DFT results

tetragonal La2MgPd2 (space group No. 127) by r2SCAN => hyperbolic bandwidth 0.00 eV, avg. Im ε_inter for λ from 800 to 2500 nm 39
PdSc2NpO8 (space group Cmmm) by r2SCAN => electron effective mass me* along the c direction 0.88 m_0, electron effective mass along the a axis 1.7 m_0, b-axis electron effective mass 2.1 m_0
tetragonal Y2IrCu3Ge4 (space group No. 115) by r2SCAN => electron occupation of the 4s subshell per germanium atom 1.4, occupied Ge 4s band center relative to the Fermi level -9.23 eV, electron occupation of the 4p subshell per germanium atom 3.1, occupied Ge 4p band center relative to the Fermi level -3.79 eV
Ba2IrBiN (space group P4/mmm) by r2SCAN+rVV10 => electron occupation of the 6p subshell per bismuth atom 4.3, occupied Bi 6p band center relative to the Fermi level -1.58 eV, electron occupation of the 2p subshell per nitrogen atom 4.2, occupied N 2p band center relative to the Fermi level -4.68 eV
monoclinic Sr2GaBiAs (space group No. 11) by r2SCAN+rVV10 => interband contribution to ε2 at 0.5 eV 7.2, interband contribution to ε2 at 0.75 eV 3.4, interband contribution to ε2 at 1 eV 4.6, interband contribution to ε2 at 1.25 eV 6.0, interband contribution to ε2 at 1.5 eV 9.8, interband contribution to ε2 at 2 eV 6.2
tetragonal NiIr2O6 (space group No. 136) by r2SCAN+U => Pugh ratio (K/G) 2.36, longitudinal sound velocity 6.23 km s⁻¹, speed of sound (transverse waves) 3.24 km s⁻¹, Debye-averaged speed of sound 3.63 km s⁻¹, Debye temp. 495 K, κph,min 1.5 W m⁻¹ K⁻¹
cubic CaScZnGa (space group No. 216) by r2SCAN => Fermi-level density of states 0.46 per eV per atom
hexagonal TiSnSe2 (space group No. 194) by r2SCAN => Ti 3d projected DOS at the Fermi level (states/eV per Ti atom) 0.96, Sn 5s projected DOS at the Fermi level (states/eV per Sn atom) 0.085, Sn 5p projected DOS at the Fermi level (states/eV per Sn atom) 0.33, Se 4p projected DOS at the Fermi level (states/eV per Se atom) 0.076